First-principles data

Calculations on the band of the wag of BH2 bonded to Ge and Si (one mode per cell) at the reacting site after the step B2H6(g) → BH3* + BH3(g) (at the two atoms of one dimer (bare Si and bare Ge)) on Si (001) (2×1 phase, H-capped elsewhere) (cell covering 2.4 square nanometres) with r2SCAN+rVV10 (remark: the product may have lower forms) yield a ν̃_harm of 784 cm^-1 and a harmonic frequency with H replaced by D of 601 cm^-1.
With rev-vdW-DF2, we obtain for the band of the umbrella of SiH3 bonded to Si (one mode per cell) at the reacting site after the step SiH4(g) → SiH3* + H* (at an atom of a step's edge and the lower terrace's nearest (bare Si and bare C); with very narrow terraces) on otherwise H-covered 4H-SiC(000-1) with bilayer steps (cell covering 2.6 square nanometres) (remark: the product may have lower forms) a ν̃_harm of 862 cm^-1.
Calculations on the band of the Si-O stretch of OH bonded to Si (mixed with the bend of OH bonded to Si; motion of the slab's own bonds; 5 modes per cell) at the reacting site before the step O-H* + HfBr4 → O-HfBr3* + HBr on (101)-oriented alpha-cristobalite SiO2 with 4.9 Q3 Si-OH surface sites per nm² (cell covering 1.6 square nanometres) with GGA-PBEsol (remark: such values missed their lab check in r2SCAN+rVV10) yield an intensity-weighted band centre (harmonic) of 905 cm^-1.
With PBEsol at r2SCAN's lattice, we obtain for the complex formed by chlorine at the oxygen position and a hydrogen interstitial in α-aluminum oxide (charge 0, C1 symmetry, local vibrational mode: the 3rd highest of 3, a bend or wag of H across its bonds to Al and Al) a harmonic vibrational frequency (80-site supercell, single k-point) of 1253 cm^-1.
Calculations on the complex formed by tin at the gallium position and a hydrogen interstitial in GaN (gallium(III) nitride) (charge 0, Cs symmetry, local vibrational mode: the 3rd highest of 3) with r²SCAN yield a ν_harm of 1186 cm^-1, a harmonic vibrational frequency (72-site supercell, single k-point) of 1185 cm^-1 and a harmonic LVM frequency ω after D-for-H substitution at the defect of 881 cm^-1.
Calculations on the band of the antisymmetric C-H stretch of CH3 bonded to N (the higher in wavenumber of 2 such; 3 modes per cell) at the reacting site after the step N-H* + Hf(NMe2)4 → N-Hf(NMe2)3* + HNMe2 on (NH2 + H)/AlN(10-10) at full coverage (one NH2 atop each surface Al, one H atop each surface N) (cell covering 0.9 square nanometres) with r2SCAN+rVV10 (remark: noisy force constants; the product may have lower forms) yield an intensity-weighted band centre (harmonic) of 3030 cm^-1, an anharmonic wavenumber ν̃_anh (Morse approximation) of 2899 cm^-1 and a harmonic frequency with H replaced by D of 2241 cm^-1.
Calculations on N on S's site next to interstitial H in 2H-MoS2 [P63/mmc] (2H polytype, at the measured lattice, charge 0, C3v symmetry, local vibrational mode: the 4th highest of 5, 2-fold degenerate) with r²SCAN yield a ν_harm of 533 cm^-1, a harmonic LVM frequency ω after D-for-H substitution at the defect of 494 cm^-1 and a ν̃_harm (¹⁴N → ¹⁵N at the defect's N) of 519 cm^-1.
With rev-vdW-DF2, we obtain for the band of the C-C stretch of CH3 bonded to C (mixed with the N-C stretch of CH3 bonded to N; the higher in wavenumber of 2 such; one mode per cell) at the reacting site after the step O-H* + Hf(NEtMe)4 → O-Hf(NEtMe)3* + HNEtMe on Ge(100)-(2×1):H,OH (one of each per dimer, OH at the same end of every dimer in a row) (cell covering 1.3 square nanometres) (remark: the product may have lower forms) a ν̃_harm of 1019 cm^-1.
Calculations on the band of the twist of NH2 bonded to two Si (one mode per cell) at the reacting site after the step N-MoCl4* + NH3 → N-MoCl3(NH2)* + HCl (earlier: MoCl5 binds at N-H and loses Cl as HCl; one surface proton had also moved) on β-Si3N4(0001) with 6.0 NH2 and 6.0 NH per nm² (1.5 nm² cell) with GGA-PBEsol (remark: such values missed their lab check in r2SCAN+rVV10; the product may have lower forms) yield a ν̃_harm of 1141 cm^-1.
With ωB97X-D3(BJ), we obtain for gaseous ReOBr⁺ (quartet, cation of: bromooxorhenium) a harmonic frequency ω_1 (of 3 modes, lowest first) of 148 cm^-1, a harmonic frequency ω_2 (of 3 modes, lowest first) of 335 cm^-1 and a harmonic frequency ω_3 (of 3 modes, lowest first) of 1118 cm^-1.
With ωB97X-D3(BJ), we obtain for gaseous RhO2⁺ (singlet, cation of: rhodium dioxide) a harmonic frequency ω_1 (of 3 modes, lowest first) of 202 cm^-1, a harmonic frequency ω_2 (of 3 modes, lowest first) of 829 cm^-1 and a harmonic frequency ω_3 (of 3 modes, lowest first) of 861 cm^-1.
With RPBE at r2SCAN's lattice, we obtain for the complex formed by gallium at the indium position and nitrogen at the oxygen position in bixbyite indium(III) oxide [Ia-3] (charge -1, C1 symmetry, local vibrational mode: the only one) (remark: its lab check passed, but had no case like this) a ν_harm of 690 cm^-1.